According to r²SCAN, Ag_Ca in post-titanite CaGe2O5 (1 of 4 replaced) has a total spin magnetic moment of the cell of 1 Bohr magnetons and a maximum atom-resolved spin moment of 0.453 Bohr magnetons.
At the SevenNet-0+D3(BJ) (machine-learned potential) level, tetragonal Cd2OSe (I-42d) shows an E_form of -0.76 eV/atom.
At the HSE level, Cl_I in trigonal thorium lead iodide (ThPbI6) (P-31c) (1 of 24 replaced) shows a computed widest DOS gap near the Fermi level EF of 3.055 eV and a computed ε(lowest unoccupied) − ε(highest occupied) of 3.055 eV.
At the r²SCAN level, H_i⁰ in monoclinic Pd5CuAl6 intermetallic (P2/m) (24-atom simulation cell) shows an electronic DOS in a window of about ±0.4 eV centered on the Fermi energy of 0.237 states/eV per atom.
At the GGA-PBEsol level, monoclinic In2Ga2N3As (010) (Cm) (slab thickness = 3.4 Å) shows a surface energy per unit area of 0.51 J m⁻².
At the r²SCAN+rVV10 level, Cs2SnHgBr6 (R-3) shows a hole eff. mass (directional harmonic avg.) of 0.452 m_e.
At the PET-OMAD-S (machine-learned potential) level, V_Te⁰ (site 1 of 3) in trigonal ZrTaSeTe3 (P3m1) (24-atom supercell, referenced to the pure elements) (remark: doubtful: it includes the strain energy of another functional's geometry) shows an E_f of 1.90 eV.
At the LAK level, B substituting for Si in Li2SiO3 (Cmc21) (1 in 6) (remark: doubtful: it includes the strain energy of another functional's geometry) shows an energy of substitution of 3.79 eV.
At the r²SCAN level, W substituting for Ga in B2 CoGa (Pm-3m) (1 in 16) shows an electronic DOS in a window of about ±0.4 eV centered on the Fermi energy of 0.445 states/eV per atom, a near-EF spin polarization of 23.63 %, a total spin magnetic moment of the cell of 8.017 Bohr magnetons and a maximum atom-resolved spin moment of 0.753 Bohr magnetons.
According to PET-OMAD-S+D3(BJ) (machine-learned potential), a 2D form of monoclinic hafnium tin sulfide (HfSnS4) (C2/c) (layer count 2) has a cleaving energy of 0.57 J m⁻².
At the r²SCAN level, a neutral Ba vacancy (next to 10 Ga and 2 Sn) in Ba2Ga3Sn (Pmm2) (24-atom cell, from the pure elements) shows an E_f of 3.07 eV.
According to HLE17, the (110) surface of In2HfCl2Br4 (C2/m) (11.7 Å film) has a conduction band minimum below the vacuum level of 5.10 eV.
At the r²SCAN level, a neutral Ga vacancy (site 3 of 4) in Ga4B3As7 (Cm) (42-atom cell, from the pure elements) (remark: doubtful) shows an E_f of 2.46 eV.
According to r²SCAN, a neutral Zn vacancy in a sheet of ZnBr2 (36-atom cell, Zn-rich) has an E_f of 4.62 eV.
At the MS-PBEl level, a (110)-oriented slab of SrCaAuAg intermetallic (thickness of about 8 Å, with substitution of the outermost Ag by Cu) shows a WF of 2.47 eV.
At the r²SCAN+SOC level, Hg_Al (site 2 of 6) in trigonal AgCu3Al6 intermetallic (P3m1) (1 of 18 replaced) shows an electronic DOS in a window of about ±0.4 eV centered on the Fermi energy of 0.262 states/eV per atom.